First-principles data

compound, space group, system, functional, remark, surface energy [J/m²]
CoPd, "R-3m, no. 166", "(10-11) surface plane, 9.1 Å thick film", MACE-MPA-0 (machine-learned potential), -, 1.5
Ba2SnBi2, "P4/mbm, no. 127", "(100) surface plane, 21.0 Å thick film", DFT (PBEsol), doubtful: the reference from which the result counts may be unsound, 0.4
Ti2Pd2InBi, I-42d, "(110) surface, 6.6 Å film", DFT (PBEsol), -, 1.6
Pt5Cu, "C2/m, no. 12", "(100) surface plane, 5.8 Å thick film", DFT (PBEsol), -, 2.1